Calculated properties

Crystal, Symmetry, Case, Theory, Average volume per atom [Å3/atom]
barium gold arsenide BaAuAs, P63/mmc, -, DFT-r2SCAN, 28
sodium lanthanum bismuth oxide Na2LaBiO4, C2, -, r²SCAN+rVV10, 15
URuGa5, P4/mmm, -, DFT-r2SCAN, 18
ThGeF8, Cmcm, -, r²SCAN+rVV10, 15
HgHf(BO3)2, P1, -, r²SCANh, 11
lanthanum nickel telluride La9Ni2Te8, C2/m, no spin, DFT-r2SCAN, 32
V3F8, R-3, -, r²SCAN+U, 12
potassium lanthanum titanium oxide KLaTi2O6, P4/mmm, -, DFT-PBE, 12